Simulation summary

| Formula | Symmetry | System | Functional | Wavenumber of the lowest-lying optical phonon at the Brillouin zone centre (negative if imaginary) [cm^-1] |
|---|---|---|---|---|
| MgRh5 | R32 | at 6 GPa | PET-OMAD-S (machine-learned potential) | 126.8 |